Simulation summary

MgHg6Se5Te2 (R3m), under biaxial strain of -2.4% in the (0001) plane, other dimensions fixed by DFT (PBEsol) (remark: without LO-TO splitting) → highest zone-center phonon frequency 322 cm⁻¹
Ag3PS4 (P-43m) by DFT (r2SCAN) (remark: without LO-TO splitting) → highest zone-center phonon frequency 479 cm⁻¹